Mo3MnInSnC2 (space group P3m1, #156), superlattice period 1 + 1 / PET-OMat-S (machine-learned potential) / formation energy: -0.02 eV atom⁻¹
ZrV2Mn (space group P4/mmm, #123) / RPA@r²SCAN / formation energy: 0.00 eV atom⁻¹
CoInSn (space group P4/mbm, #127), superlattice period 1 + 1 / r2SCAN / formation energy: 0.07 eV atom⁻¹
GeSeS (space group P-4m2, #115), superlattice period 2 + 2 / r2SCAN (remark: doubtful: it includes the strain energy of another functional's geometry) / formation energy: -0.31 eV atom⁻¹